Calculated properties

NH₂ on the bare palladium (111) surface, non-dissociative adsorption, θ = 0.95 nm⁻²; RPA@PBEsol//r2SCAN+rVV10; adsorption energy (negative if bound) -2.32 eV
zinc-blende GeSi (space group F-43m), In on Ge's site, with the pure elements as reservoirs; r2SCAN with HSE06 band edges (remark: not checked against measurements); formation energy with Fermi level in mid gap 1.08 eV; most stable charge with Fermi level in mid gap -1 e
gas-phase dissociative ionization e⁻ + AlF3(NCMe) → AlF3 + MeCN⁺ + 2 e⁻, NCMe: acetonitrile; PBE0-D3(BJ)//ωB97X-D3(BJ) (remark: not checked against measurements); thermochemical threshold energy at 0 K 13.15 eV
wurtzite CdSe (space group P6₃mc, No. 186), Si-on-Se substitution (SiSe); DFT-HSE06; distance from the Si atom to its nearest neighbour, Se (charge +4) 2.47 Å; displacement of the Si atom from the lattice site (charge +4) 3.23 Å; distance from the Si atom to its nearest neighbour, Se (charge +3) 2.33 Å; displacement of the Si atom from the lattice site (charge +3) 2.06 Å; distance from the Si atom to its nearest neighbour, Se (charge +2) 2.39 Å; displacement of the Si atom from the lattice site (charge +2) 1.93 Å
CO elimination from gaseous Ni(C₂H₄)(CO)⁺ yielding Ni(C₂H₄)⁺; ωB97M-V//ωB97X-D3(BJ) (remark: not checked against measurements; unsure, as CCSD(T) disagrees; the double hybrid and the other functionals disagree); dissociation energy at 0 K 1.47 eV
nitrogen substituting for oxygen in amorphous InGaZnO₄, at an O site originally bonded to Ga at 1.88 Å, Zn at 2.06 Å, Ga at 2.15 Å, In at 2.18 Å; DFT-HSE06 (remark: a learned potential made the glass; not checked against measurements, and a related check on crystals missed; the RPA puts such levels lower in energy; one site in one model; may include the glass's own relaxation; includes a lasting rearrangement of the glass); transition level below conduction band (+1/-1) 1.01 eV
the gas-phase dissociative electron attachment e⁻ + AsH2Cl → AsH2⁻ + Cl; r2SCAN-D4//ωB97X-D3(BJ) (remark: not checked against measurements); thermochemical threshold energy at 0 K 1.95 eV
α-Al₂O₃(0001) (hydroxylated, bridging OH: 15.3 nm⁻²), band of the bend of OH bonded to two Al (the 3rd highest in wavenumber of 3 such; one mode per cell) at the reacting site before the step O-H* + MoOCl4 → O-MoOCl3* + HCl, supercell cross-section 1.4 nm²; r2SCAN+rVV10 (remark: such values missed their lab check in r2SCAN+rVV10; less sure, as it couples to atoms that were held); harmonic wavenumber 755 cm-1; harmonic wavenumber with D in place of H 604 cm-1
polar orthorhombic (Pca21) ZrO₂ with Nb on 12.5% of the cation sites and N on 6.25% of the anion sites, no applied stress, random alloy modelled by one Zr₂₈Nb₄O₆₀N₄ SQS, single-domain, axis convention: 1 the longest axis, 3 parallel to P on the fluorite-referenced branch; DFT-PBEsol (remark: not checked against measurements); piezoelectric constant e33 -1.40 C/m²; piezoelectric constant e31 -1.89 C/m²; piezoelectric constant e32 -1.93 C/m²; piezoelectric constant e15 -0.38 C/m²; piezoelectric constant e24 0.86 C/m²
wurtzite ZnO with 66.7% Mg on the cation sublattice, film orientation (0001), -2% biaxial strain, Mg₃₂Zn₁₆O₄₈ simulation cell, one quasi-random structure; r2SCAN+rVV10 (remark: this method missed its lab check); optical permittivity perpendicular to c 3.17; optical permittivity along c 3.26
a-HfO₂/a-SiO₂ between TiN(001) electrodes with 1.7 extra O atoms per nm², O atom (bonded to 3 Hf at 2.01 to 2.36 Å; 2.8 Å from the defect's centre; 4.3 Å into the amorphous HfO2 from the electrode's outer plane) at C on O's site (2.1 Å into the amorphous HfO2 from the electrode's outer plane) in a stack; LAK ΔSCF on r2SCAN geometries (remark: atoms' shifts narrowly missed their lab check; one small model of the interface; includes a wider rearrangement of the stack; the oxide's binding energies are probably too high); core-level O 1s binding energy (from the Fermi level, calibrated to one measured line) 531.10 eV
gaseous MoCl3Br⁺, doublet, cation of: bromotrichloromolybdenum; ωB97X-D3(BJ); Hirshfeld charge on the Mo atom 0.73 e; Hirshfeld charge on each Cl atom 0.05 e; Hirshfeld charge on the Br atom 0.12 e; Hirshfeld spin population on the Mo atom 0.74; Hirshfeld spin population on each Cl atom 0.07; Hirshfeld spin population on the Br atom 0.07
CH2CHCHO adsorbed on Ru(0001); detailed balance with unit sticking on optB88-vdW//rev-vdW-DF2 (remark: the same calculation in rev-vdW-DF2 missed its lab check on binding energies); log10 of the desorption rate constant in s⁻¹ (200 °C) -5.9; log10 of the desorption rate constant in s⁻¹ (300 °C) -1.7; log10 of the desorption rate constant in s⁻¹ (400 °C) 1.2
bare TiN(100) surface, reaction [C6H6N]* + Zr(NMe2)4 → NMe2* + [C6H6N]Zr(NMe2)3 (Zr(NMe2)4 = tetrakis(dimethylamido)zirconium) at a full inhibitor layer of aniline (bound by aniline → C6H6N* + ½ H2; 4.5 per nm²), 1.78 nm² slab cell, gas phase at 10 Pa; transition-state theory on optB88-vdW//r2SCAN+rVV10 (remark: not checked against measurements; from a constrained structure, not a true saddle; its electronic state is in doubt; with estimated vibrations); log10 of the rate constant of the reaction from the adsorbed state in s⁻¹ (250 °C) -32.9
isolated system of one neutral beryllium atom and one neutral barium atom, b = 0 trajectory on the lowest electronic state found, as a function of relative translational energy; scalar-relativistic LDA (remark: not checked against measurements); distance of closest approach (at 1 eV) 2.118 Å; distance of closest approach (at 3 eV) 1.832 Å; distance of closest approach (at 10 eV) 1.468 Å; distance of closest approach (at 30 eV) 1.172 Å; distance of closest approach (at 100 eV) 0.850 Å; distance of closest approach (at 300 eV) 0.602 Å
Ru₄₆W₂₈N₂₆, amorphous phase, nspin = 1; DFT-r2SCAN (remark: not checked against measurements; a learned potential made the glass); density 13.04 g/cm³; density of states at the Fermi level 0.58 states/(eV atom)